Simulation summary

According to r2SCAN, Hf at the Σ7 (21-30)[0001] symmetric tilt grain boundary in hcp Ru (one solute atom per 0.61 nm²) (remark: not checked against measurements; the host has moments that may be an artifact) has a free-surface segregation energy from a substitutional site in bulk Ru (negative if bound) (solute at its most stable site on either fracture surface) of -1.59 eV.